Relaxed structures from a DFT study of these cases:
- solid C10H24B2N4 (SMILES CN(C)B(C#CB(N(C)C)N(C)C)N(C)C); molecular crystal
- gaseous C10H24B2N4 (SMILES CN(C)B(C#CB(N(C)C)N(C)C)N(C)C)

They can include metastable forms, forms that only their symmetry keeps from distorting, and reference structures, such as a clean host or a free molecule. Many lattices were held, and may come from another functional.

The crystal (C10H24B2N4), relaxed in rev-vdW-DF2 with the lattice free:
{"group": "P-1", "cell": {"a": 8.341, "b": 11.489, "c": 14.452, "alpha": 86.71, "beta": 85.05, "gamma": 72.15}, "sites": [["B", "2i", 0.0351, 0.6959, 0.6379], ["B", "2i", 0.0504, 0.9574, 0.8764], ["B", "2i", 0.2657, 0.667, 0.1356], ["B", "2i", 0.3421, 0.3208, 0.6098], ["C", "2i", 0.0076, 0.5929, 0.1479], ["C", "2i", 0.0373, 0.9184, 0.6194], ["C", "2i", 0.0495, 0.7343, 0.8825], ["C", "2i", 0.0625, 0.9084, 0.1316], ["C", "2i", 0.0771, 0.2551, 0.6162], ["C", "2i", 0.1447, 0.5623, 0.6246], ["C", "2i", 0.152, 0.8014, 0.1363], ["C", "2i", 0.1971, 0.1109, 0.056], ["C", "2i", 0.2273, 0.3685, 0.3684], ["C", "2i", 0.2324, 0.4554, 0.6171], ["C", "2i", 0.2584, 0.1769, 0.2975], ["C", "2i", 0.2711, 0.4543, 0.0874], ["C", "2i", 0.2995, 0.7595, 0.6407], ["C", "2i", 0.3084, 0.0193, 0.8168], ["C", "2i", 0.3396, 0.1143, 0.5558], ["C", "2i", 0.3527, 0.8259, 0.901], ["C", "2i", 0.3654, 0.8266, 0.3606], ["C", "2i", 0.3916, 0.615, 0.3994], ["C", "2i", 0.4411, 0.4767, 0.8316], ["C", "2i", 0.4741, 0.263, 0.8677], ["H", "2i", 0.0146, 0.4725, 0.7968], ["H", "2i", 0.0183, 0.2514, 0.5509], ["H", "2i", 0.0196, 0.3462, 0.6449], ["H", "2i", 0.0298, 0.9715, 0.6822], ["H", "2i", 0.0395, 0.3035, 0.1489], ["H", "2i", 0.0467, 0.1868, 0.6662], ["H", "2i", 0.0536, 0.3139, 0.8279], ["H", "2i", 0.0542, 0.42, 0.914], ["H", "2i", 0.0848, 0.6818, 0.9484], ["H", "2i", 0.0907, 0.0644, 0.4026], ["H", "2i", 0.1102, 0.9545, 0.5636], ["H", "2i", 0.1403, 0.4421, 0.4098], ["H", "2i", 0.1623, 0.7192, 0.8341], ["H", "2i", 0.1895, 0.1244, 0.2649], ["H", "2i", 0.1901, 0.1547, 0.9856], ["H", "2i", 0.1962, 0.4378, 0.0327], ["H", "2i", 0.212, 0.1024, 0.7939], ["H", "2i", 0.2556, 0.0119, 0.0489], ["H", "2i", 0.2635, 0.1043, 0.4993], ["H", "2i", 0.2741, 0.4096, 0.3043], ["H", "2i", 0.2788, 0.1474, 0.095], ["H", "2i", 0.2807, 0.8701, 0.4208], ["H", "2i", 0.2827, 0.3785, 0.14], ["H", "2i", 0.2839, 0.8172, 0.3068], ["H", "2i", 0.2914, 0.7758, 0.9519], ["H", "2i", 0.295, 0.6371, 0.4586], ["H", "2i", 0.3267, 0.8104, 0.6971], ["H", "2i", 0.3267, 0.6097, 0.3368], ["H", "2i", 0.3341, 0.2106, 0.2416], ["H", "2i", 0.3371, 0.324, 0.4095], ["H", "2i", 0.3499, 0.1144, 0.3432], ["H", "2i", 0.3505, 0.0347, 0.6047], ["H", "2i", 0.356, 0.661, 0.6549], ["H", "2i", 0.358, 0.5217, 0.8916], ["H", "2i", 0.3591, 0.4651, 0.779], ["H", "2i", 0.3616, 0.7849, 0.575], ["H", "2i", 0.3799, 0.2787, 0.9282], ["H", "2i", 0.388, 0.045, 0.8646], ["H", "2i", 0.3918, 0.9799, 0.7552], ["H", "2i", 0.3976, 0.4487, 0.0557], ["H", "2i", 0.4066, 0.2615, 0.8053], ["H", "2i", 0.4272, 0.7623, 0.8471], ["H", "2i", 0.4319, 0.8269, 0.1224], ["H", "2i", 0.4361, 0.8886, 0.3321], ["H", "2i", 0.4435, 0.8563, 0.9376], ["H", "2i", 0.4661, 0.11, 0.5249], ["H", "2i", 0.4816, 0.525, 0.4144], ["H", "2i", 0.4891, 0.4617, 0.199], ["N", "2i", 0.0296, 0.1359, 0.1031], ["N", "2i", 0.1183, 0.7883, 0.6346], ["N", "2i", 0.1441, 0.2802, 0.3465], ["N", "2i", 0.1872, 0.5735, 0.1258], ["N", "2i", 0.23, 0.9322, 0.862], ["N", "2i", 0.2589, 0.2306, 0.5992], ["N", "2i", 0.4432, 0.642, 0.1431], ["N", "2i", 0.4791, 0.7073, 0.3853]]}

A free molecule (2 B, 10 C, 24 H and 4 N atoms), relaxed in rev-vdW-DF2:
40
pbc="F F F"
H -3.731 -0.992 -2.694
H -2.922 -2.537 -3.046
H -2.813 -1.2 -4.217
H 0.399 -1.448 -2.197
H -0.647 -2.864 -2.528
H -0.235 -1.732 -3.845
H -2.11 1.476 0.674
H -2.534 2.916 -0.303
H -3.814 1.798 0.241
H -3.09 1.103 -3.377
H -4.492 1.319 -2.285
H -3.318 2.639 -2.508
H 0.658 -2.403 0.935
H 0.45 -2.792 2.669
H 1.949 -3.266 1.824
H 3.368 -1.804 3.538
H 1.754 -1.688 4.281
H 2.648 -0.201 3.883
H 3.936 1.685 2.963
H 4.485 1.586 1.272
H 4.167 0.09 2.182
H 1.048 2.375 0.584
H 2.754 2.74 0.182
H 2.097 3.2 1.776
C -0.459 0.007 -0.408
C 0.457 -0.007 0.407
B -1.61 0.026 -1.433
B 1.608 -0.026 1.431
N -1.638 -0.99 -2.442
N -2.597 1.059 -1.327
N 1.779 -1.197 2.24
N 2.452 1.128 1.526
C -2.832 -1.438 -3.135
C -0.472 -1.796 -2.765
C -2.768 1.849 -0.119
C -3.415 1.54 -2.425
C 1.178 -2.475 1.897
C 2.427 -1.218 3.539
C 3.818 1.117 2.019
C 2.066 2.422 0.99

A free molecule (2 B, 10 C, 24 H and 4 N atoms), relaxed in rev-vdW-DF2:
40
pbc="F F F"
H -3.996 2.475 0.033
H -3.813 2.581 -1.733
H -3.318 3.954 -0.714
H -1.088 3.537 -2.076
H -0.262 1.978 -1.788
H -1.756 2.037 -2.776
H -1.443 -0.447 2.212
H -1.344 0.744 3.547
H -2.924 0.063 3.073
H -2.673 3.509 1.625
H -3.848 2.475 2.495
H -2.291 2.896 3.251
H 2.6 -3.864 -0.634
H 1.984 -4.402 0.946
H 3.604 -3.67 0.837
H 2.503 -2.129 2.685
H 0.908 -2.881 2.411
H 1.123 -1.12 2.159
H 1.51 -1.471 -3.682
H 2.192 0.1 -3.182
H 0.582 -0.41 -2.583
H 4.069 -2.119 -1.024
H 4.121 -1.076 -2.464
H 3.562 -2.759 -2.618
C -0.449 0.403 0.112
C 0.449 -0.403 -0.112
B -1.576 1.414 0.392
B 1.576 -1.414 -0.392
N -2.026 2.25 -0.682
N -2.125 1.475 1.714
N 1.952 -2.323 0.65
N 2.199 -1.401 -1.682
C -3.346 2.848 -0.766
C -1.243 2.457 -1.888
C -1.948 0.406 2.682
C -2.772 2.642 2.288
C 2.573 -3.618 0.434
C 1.602 -2.1 2.043
C 1.589 -0.763 -2.836
C 3.545 -1.872 -1.955
